Calculated properties

1. InGa3N4 (space group Cm): r2SCAN bulk elastic modulus 177 GPa
2. Gd2MoO6 (space group P212121), temperature: 300: Boltzmann equation in the hybrid HSE06 (remark: without scattering by spins) average κL at 300 K (HSE06, BTE) 2.64 W m⁻¹ K⁻¹, smallest principal value of the lattice thermal conductivity tensor at 300 K (HSE06) 2.54 W m⁻¹ K⁻¹, κL,max/κL,min at 300 K (HSE06, BTE) 1.07
3. GeSi₇ (space group No. 215): r2SCAN calculated dE_g/d ln V 1.95 eV, pressure coefficient of the energy gap (dE_g/dp) -20.7 meV per GPa, calculated hydrostatic deformation potential of the lowest direct gap (dE_g^dir/dlnV) 1.95 eV
4. Th₂Cu₇Al₃ (space group No. 10): r2SCAN electron-phonon resistivity at 300 K 24.8 uOhm cm
5. Al2GeS (space group I-42d): r2SCAN with the gap of HSE06, with independent particles extinction coefficient κ of the film at a wavelength of 193 nm 2.29, thin-film refractive index (n) at λ = 193 nm 1.63
6. (100) AgNiF₅ surface (space group No. 15): r2SCAN+U VBM depth below vacuum 8.51 eV
7. half-Heusler ZrPtSn: r2SCAN+rVV10 G 72 GPa, Young's modulus 186 GPa
8. K2NiF4-type Ba2RuO4 (space group I4/mmm): vdW-DF-cx (remark: the magnetic order is undecided) magnetic moment 0.00 μ_B/atom
9. TaIr (space group No. 51): r2SCAN, intrinsic part, bands filled at 300 K r2SCAN spin Hall conductivity with spin polarization parallel to the spin current 155 ħ/e S/cm, r2SCAN SHC 126 ħ/e S/cm
10. chalcopyrite MgSiP₂ (space group No. 122): HSE06 calculated energy band gap 1.96 eV [experiment: band gap = 2.03 eV (chalcopyrite)]
11. Ga₂MoO₆ (space group No. 136), temperature: 900, bands: hse06, carriers: holes, doping: 19: r2SCAN's bands fitted to HSE06's (with spin-orbit coupling) SOC-included HSE06 gap of the input bands 2.10 eV
12. CaZrV₂O₈ (space group No. 119): DD-r2SCANH with spin-orbit coupling Eg^dir − Eg (DD-r2SCANH) 0.00 eV